- Pd7SnP2 in Fmmm, #69, Pt_Pd (12-fold site), on 1 of 21 sublattice sites: PBEsol density of states within about 0.4 eV of the Fermi level 0.430 states/eV per atom
- Ti2Si2MoC5 in R3m, #160, Sb_Si (site 2 of 2), on 1 of 8 sublattice sites: r2SCAN density of states within about 0.4 eV of the Fermi level 0.301 states/eV per atom